We ran DFT (LDA) on antipolar orthorhombic (Pbca) HfO2 with Ce on 12.5% of the cation sites, with the dopants filling adjacent cation planes in turn, normal to the polar phase's a axis (relaxed lattice, Hf₂₈Ce₄O₆₄ simulation cell) (remark: not checked against measurements) and found that its ΔE relative to the polar Pca2_1 phase is -12.8 meV per formula unit.

We ran PBEsol on rescaled r2SCAN geometries on an isolated [100] wire in vacuum, 0.84 nm in diameter, of cubic Ir [Fm3̄m] (periodic cell containing 15 atoms) (remark: not checked against measurements; the relaxation wasn't fully converged) and found that its formation energy per atom relative to the parent bulk crystal at 0 K is 1.588 eV per atom and its excess energy normalized by the nominal surface area at 0 K is 3.78 J/m^2.

When a substitutional Mg impurity at the Zn site (MgZn) in rhombohedral ZnInGaO₄ [R3m] (single-mode relaxation time approximation, ordered lattice, neutral defects, n_def = 1e20 cm⁻³, T = 300 K) is calculated with HSE06 (partly with r2SCAN force constants) + T-matrix and Boltzmann transport (remark: the same calculation in r2SCAN missed its lab check; the real, disordered material conducts heat much less well), the phonon frequency at 50% cumulative lattice thermal conductivity is 1.7 THz and the phonon MFP at 50% thermal conductivity accumulation is 180 nm.

When adsorbed AlCl₃ on the clean (001) face of tetragonal W₂N (isostructural with β-Mo₂N) (undissociated, 0.68 molecules/nm²) is calculated with rev-vdW-DF2 (remark: the same calculation in r2SCAN+rVV10 missed its lab check; counts from the monomer, though the vapour can be largely dimers; the surface is metastable, as it has a lower form; at best metastable, as a reacted form is lower in r2SCAN+rVV10), the adsorption energy, negative when adsorption is favourable is -3.39 eV.

When the fragmentation of gaseous Mo(C₆H₆) into Mo⁻ and C₆H₆ upon electron attachment is calculated with r2SCAN-D4//ωB97X-D3(BJ) (remark: not checked against measurements), the thermochemical threshold at 0 K is 0.37 eV.

We ran hybrid DFT (HSE06) on an adatom of Fe on free-standing monolayer 2H-MoS2 (remark: not checked against measurements) and found that its binding energy of the free neutral atom to the sheet (positive if bound) is 0.84 eV.

We ran hybrid DFT (HSE06) on O on P's site in zinc-blende GaP [F-43m] (charge 0, spin 1/2, about C3v symmetry, nucleus: P with 4 Ga at 2.35 to 2.39 Å, 4.42 Å from the atom with the most spin, mean of 6 alike) (remark: the isotropic part lacks core polarization) and found that its ³¹P principal hyperfine coupling constant (smallest in magnitude) is 1.96 MHz, its ³¹P principal hyperfine coupling constant (intermediate in magnitude) is 2.12 MHz and its strongest principal phosphorus-31 hyperfine coupling is 8.43 MHz.

When the AlH(CH₃)₂* + CuCl* → AlH(CH₃)₂Cl* + Cu* step on the (001) surface of θ-CuAl₂ with Al termination is calculated with harmonic transition-state theory on r2SCAN+rVV10//rev-vdW-DF2 (remark: the same calculation in rev-vdW-DF2 missed its lab check on barriers; an adsorbate has partly split; the surface itself rearranges; no saddle, as the path falls straight to the products), the 300 °C reverse rate constant per site at unit coverages, log10(k/s⁻¹) is 9.3.

When F⁻ production by DEA to gas-phase HfF₃Cl with HfF₂Cl as the neutral fragment is calculated with CCSD(T)//ωB97X-D3(BJ) (remark: not checked against measurements), the thermochemical threshold at 0 K is 3.58 eV.

We ran RPBE + transition-state theory with r2SCAN vibrations on Pd2Al3 [P-3m1] (0.2 at.% excess Al) (remark: the same calculation in r2SCAN missed its lab check on diffusion in compounds; a lower path may exist) and found that its activation energy for net-transport (non-tracer) diffusion of whole formula units along the c axis at 300 °C is 2.72 eV, its lg(D∥c/(cm²/s)) for net, non-tracer transport of complete formula units, T = 100 °C is -37.9, its lg(D∥c/(cm²/s)) for net, non-tracer transport of complete formula units, T = 300 °C is -25.0 and its lg(D∥c/(cm²/s)) for net, non-tracer transport of complete formula units, T = 400 °C is -21.5.

We ran HSE06 on r2SCAN geometries on an O atom (neighbours Ga at 1.86 Å (which has 3 O), Ga at 1.88 Å (4 O), In at 2.25 Å (6 O); 2.88 Å from the defect) at an O vacancy (charge +1; the missing O was bonded to 1 In and 2 Ga; nearest metals Ga at 1.8 Å, Ga at 1.9 Å, In at 2.0 Å, Ga at 3.0 Å and Ga at 3.3 Å) in amorphous oxide of In and Ga in the atomic ratio 1:2 (remark: a learned potential made the glass; this form is never the stable one in HSE06) and found that its s-channel spin population in the atom's projector augmented-wave sphere is 0.007 electrons and its p component of the local spin magnetization in the PAW sphere is 0.046 electrons.

We ran HSE06 on r2SCAN+rVV10 geometries on La-doped wurtzite AlN with La on 16.7% of cation sites ((0001) film, εxx = εyy = 0%, single SQS cell (Al₄₀La₈N₄₈)) (remark: this method missed its lab check) and found that its calculated Eg (counting any defect levels) is 3.62 eV.

When the reaction Si-O + HBr → Si-Br + H-O of one molecule with one Si-O bond in P2O5-SiO2 glass with an atomic ratio Si:P of 8:1 (model composition Si₃₂P₄O₇₄) (attack on Si bonded to 4 O, cleaving one typical 1.61 Å bond to O that bridges 2 Si at 158°) is calculated with rev-vdW-DF2 on r2SCAN+rVV10 geometries (remark: barely checked against measurements; the glass is a bond-switching model; probably about 0.2 eV too low, to judge by coupled cluster on molecules), the TS energy (relative to the isolated molecule and bare glass) is 1.84 eV and the transition-state energy above the molecule's lowest state beside the bond is 1.93 eV.

We ran r2SCAN ΔSCF on HSE06 geometries on a Si atom (bonded to 3 Si at 2.43 to 2.50 Å; 2.5 Å from the defect's centre; 2.0 Å into the Si from the interface) at a Si vacancy with added 2 H (charge -1; spin moment 1 μB; 4.3 Å into the Si from the interface) in a stack of Si₃N₄/Si(001) (remark: atoms' shifts narrowly missed their lab check; one small model of the interface; the mean of any spin-split line; the frozen core made Si's shifts 12% too large in test molecules) and found that its silicon 2p core-electron binding energy relative to its average inside the Si with the defect absent is -0.58 eV.

We ran HSE06 on r2SCAN+rVV10 geometries on layered hexagonal GaN doped with 33.3 cat% Sc, held flat (lattice-matched in plane to wurtzite (0001), biaxially strained by -1%, one SQS supercell (Ga₃₂Sc₁₆N₄₈)) (remark: not checked against measurements) and found that its valence-band maximum (VBM) position vs. that of the WZ film, with energies lined up at the anions is 0.83 eV and its anion-aligned CBM shift from the wurtzite film is 0.31 eV.

We ran optB88-vdW//rev-vdW-DF2 on the reaction Mo(N(CH3)2)* + H* → Mo* + HN(CH3)2* on Mo/N-terminated β-Mo2N(001) (remark: this method puts whole depositions too far uphill) and found that its reaction energy at infinite separation of the adsorbed species is 0.56 eV.